When Y2Cr2CSi2 (C2/m, monoclinic) is calculated with PET-OMat-S (machine-learned potential), the Voigt–Reuss–Hill shear modulus is 71.95 GPa, the aggregate Young's modulus Y (VRH) is 180.9 GPa, the ν_H is 0.257, the polycrystalline P-wave velocity is 6.511 km s⁻¹, the transverse acoustic velocity v_T in polycrystalline form is 3.724 km s⁻¹ and the Debye temperature (elastic) is 488.8 K.
When Au2Cu3 (Fdd2, orthorhombic) is calculated with PET-OMAD-S (machine-learned potential), the Voigt–Reuss–Hill shear modulus is 27.81 GPa, the aggregate Young's modulus Y (VRH) is 78.70 GPa, the structural energy difference relative to the R-3m form is -46.35 meV atom⁻¹, the ν_H is 0.415, the polycrystalline P-wave velocity is 3.685 km s⁻¹ and the transverse acoustic velocity v_T in polycrystalline form is 1.403 km s⁻¹.
We ran MACE-MPA-0 (machine-learned potential) on Co4AgNi (P-6m2) and found that its Voigt–Reuss–Hill shear modulus is 69.21 GPa, its aggregate Young's modulus Y (VRH) is 181.3 GPa, its C11 is 280.7 GPa, its C12 is 134.1 GPa, its C13 is 75.99 GPa and its C33 is 300.4 GPa.
We ran SevenNet-l3i5 (machine-learned potential) on HgGaSbSe (R3m) and found that its Voigt–Reuss–Hill shear modulus is 15.31 GPa, its aggregate Young's modulus Y (VRH) is 39.90 GPa, its C11 is 54.08 GPa, its C12 is 22.98 GPa, its C13 is 20.84 GPa and its C33 is 67.33 GPa.
We ran SevenNet-0 (machine-learned potential) on Sc2V3Rh (R-3m, rhombohedral) and found that its Voigt–Reuss–Hill shear modulus is 27.85 GPa, its aggregate Young's modulus Y (VRH) is 77.99 GPa, its C11 is 156.4 GPa, its C12 is 106.9 GPa, its C13 is 115.2 GPa and its C33 is 195.2 GPa.
We ran PET-OMat-S (machine-learned potential) on SrPtBr6 (R-3) (on the lattice of SrNiBr6) and found that its Voigt–Reuss–Hill shear modulus is 8.13 GPa, its aggregate Young's modulus Y (VRH) is 22.30 GPa, its C11 is 41.88 GPa, its C12 is 21.42 GPa, its C13 is 21.70 GPa and its C33 is 46.61 GPa.
When Co2Al (P63/mmc, hexagonal) is calculated with EAM (force field), the Voigt–Reuss–Hill shear modulus is 40.72 GPa, the aggregate Young's modulus Y (VRH) is 111.7 GPa, the C11 is 230.2 GPa, the C12 is 141.9 GPa, the C13 is 77.64 GPa and the C33 is 256.6 GPa.
We ran PBEsol on Cs2RuF6 (P-3m1, trigonal) and found that its Voigt–Reuss–Hill shear modulus is 9.32 GPa, its aggregate Young's modulus Y (VRH) is 24.48 GPa, its C11 is 42.05 GPa, its C12 is 20.09 GPa, its C13 is 13.44 GPa and its C33 is 26.81 GPa.
When Al5PSb4 (I-4, tetragonal) (at a pressure of 3 GPa) is calculated with PET-OMAD-S (machine-learned potential), the Voigt–Reuss–Hill shear modulus is 29.11 GPa, the aggregate Young's modulus Y (VRH) is 76.50 GPa, the C11 is 100.6 GPa, the C12 is 48.65 GPa, the C13 is 55.93 GPa and the C33 is 94.07 GPa.
We ran HSE06 on BaLaFeSnO6 (Pc, monoclinic) (remark: not the ground state) and found that its Voigt–Reuss–Hill shear modulus is 79.02 GPa, its aggregate Young's modulus Y (VRH) is 204.1 GPa, its maximum local spin moment is 4.171 μB, its ν_H is 0.291, its polycrystalline P-wave velocity is 6.233 km s⁻¹ and its transverse acoustic velocity v_T in polycrystalline form is 3.381 km s⁻¹.
We ran PET-OMAD-S (machine-learned potential) on Mg2Cd3S3Te2 (R3m, rhombohedral) and found that its Voigt–Reuss–Hill shear modulus is 15.08 GPa, its aggregate Young's modulus Y (VRH) is 40.93 GPa, its C11 is 72.98 GPa, its C12 is 37.98 GPa, its C13 is 32.02 GPa and its C33 is 80.27 GPa.
When Si2CP4 (Aea2, orthorhombic) is calculated with PET-OMat-S (machine-learned potential), the Voigt–Reuss–Hill shear modulus is 12.58 GPa, the aggregate Young's modulus Y (VRH) is 32.47 GPa, the ν_H is 0.291, the polycrystalline P-wave velocity is 4.408 km s⁻¹, the transverse acoustic velocity v_T in polycrystalline form is 2.394 km s⁻¹ and the Debye temperature (elastic) is 289.3 K.
We ran MACE-MPA-0 (machine-learned potential) on BaNbAs2O8 (P-3m1, trigonal) and found that its Voigt–Reuss–Hill shear modulus is 28.46 GPa, its aggregate Young's modulus Y (VRH) is 72.88 GPa, its C11 is 105.9 GPa, its C12 is 48.06 GPa, its C13 is 32.59 GPa and its C33 is 73.33 GPa.
We ran MACE-MPA-0 (machine-learned potential) on InZrSc5Sn (Amm2, orthorhombic) and found that its Voigt–Reuss–Hill shear modulus is 41.77 GPa, its aggregate Young's modulus Y (VRH) is 103.3 GPa, its ν_H is 0.237, its polycrystalline P-wave velocity is 4.922 km s⁻¹, its transverse acoustic velocity v_T in polycrystalline form is 2.891 km s⁻¹ and its Debye temperature (elastic) is 336.4 K.
We ran rVV10 on CO2 (carbon dioxide) (P42/mnm, tetragonal) (at a pressure of 4 GPa) and found that its Voigt–Reuss–Hill shear modulus is 10.58 GPa, its aggregate Young's modulus Y (VRH) is 28.76 GPa, its C11 is 37.82 GPa, its C12 is 33.51 GPa and its C13 is 29.04 GPa. As measured, CO2 (solid, Pa-3) at ambient pressure has a Young's modulus of 13.12 GPa (80 K).
When NaLi2YP2 (P-3m1) is calculated with MACE-MPA-0 (machine-learned potential), the Voigt–Reuss–Hill shear modulus is 42.33 GPa, the aggregate Young's modulus Y (VRH) is 99.90 GPa, the C11 is 129.6 GPa, the C12 is 32.32 GPa, the C13 is 25.95 GPa and the C33 is 66.18 GPa.